Calculated properties

Within DFT (PBEsol), a (111)-oriented surface of RbRh₂F₆ [Fd3̄m] (alternative termination) is found to have a γ_surf of 0.28 J/m2.

CeVO₄ [C2/m] was studied in hybrid DFT (HSE06), where its formation enthalpy equals -2.99 eV atom⁻¹.

Within optB86b-vdW, TiTl2 [P-3m1] is found to have a V/N of 23.1 A^3/atom.

Zr2OsIrSb [P3m1] was studied in DFT (r2SCAN), where its calculated Eg equals 0.25 eV.

ZnPtS₂ [P4₂/mmc] was studied in DFT (r2SCAN), where its net magnetic moment μ equals 0.00 μB per atom.

Within DFT (r2SCAN), Gd₃O₄ [Pnma] is found to have a crystal density of 8.69 g cm⁻³, an energy relative to the most stable decomposition products of 95 meV atom⁻¹ and a cohesive energy (E_coh) of 6.80 eV atom⁻¹.

Li3MnAl2NbO7 [Pc] was studied in DFT (r2SCAN), where its V/N equals 9.0 A^3/atom.

Within DFT (r2SCAN), Co₅Pd₃ [P4/nmm] is found to have a formation enthalpy of -0.01 eV atom⁻¹.

Mn₂Co₃Al [P6₃/mmc] was studied in DFT (r2SCAN), where its crystal density equals 6.82 g cm⁻³, its energy relative to the most stable decomposition products equals 95 meV atom⁻¹, its cohesive energy (E_coh) equals 4.25 eV atom⁻¹ and its N(EF) equals 0.40 per eV per atom.

Within r²SCAN+rVV10, AgHgCl4 [P21/c] is found to have a formation enthalpy of -0.68 eV atom⁻¹.

Zr₈CoPd₈Pb₇Bi [R3m] was studied in DFT (r2SCAN), where its formation enthalpy equals -0.55 eV atom⁻¹.

Within r²SCAN+rVV10, Mg₂NiP₂ [I4/mmm] is found to have a formation enthalpy of -0.53 eV atom⁻¹.